With PBEsol, we obtain for CuNbMo14 (space group Cmmm) a V/N of 15.3 Å3/atom.
Calculations on CrAl3 (space group I4/mmm) with r2SCAN-L (remark: not the ground state) yield a computed bandgap of 0.00 eV.